First-principles data

With hybrid DFT (HSE06), we obtain for DyMoO<sub>6</sub>Sr<sub>2</sub> (P2<sub>1</sub>/c, monoclinic) (remark: 4f levels left out) a computed minimum direct band gap of 1.38 eV.
Calculations on LiAgHgI4 (I-4) with hybrid DFT (HSE06) yield a computed minimum direct band gap of 2.64 eV and a computed band gap in the presence of spin-orbit coupling of 2.33 eV.
With r2SCAN+rVV10, we obtain for Ca<sub>2</sub>O<sub>7</sub>Sb<sub>2</sub> (Imma, orthorhombic) a computed minimum direct band gap of 3.07 eV.
With hybrid DFT (HSE06), we obtain for Ga<sub>6</sub>S<sub>7</sub> (P2<sub>1</sub>/m, monoclinic) a computed minimum direct band gap of 1.45 eV.
With hybrid DFT (HSE06), we obtain for Ag2CuAsO4 (P1) a computed minimum direct band gap of 1.66 eV and a computed band gap in the presence of spin-orbit coupling of 1.03 eV.
With HSE06+D3, we obtain for Al<sub>2</sub>GeSe (I-42d, tetragonal) a computed minimum direct band gap of 1.95 eV, a computed band gap in the presence of spin-orbit coupling of 1.73 eV, a volumetric mass density of 3.72 g/cc and a ΔE vs. competing phases of 46 meV/atom.
With HSE06+D3, we obtain for GaPSZn (R3m, rhombohedral) a computed minimum direct band gap of 2.95 eV, a volumetric mass density of 4.21 g/cc and a ΔE vs. competing phases of 29 meV/atom.
With hybrid DFT (HSE06), we obtain for BeGeP2 (I-42d) a computed minimum direct band gap of 1.90 eV, a computed band gap in the presence of spin-orbit coupling of 1.56 eV, a volumetric mass density of 3.43 g/cc and a ΔE vs. competing phases of -39 meV/atom.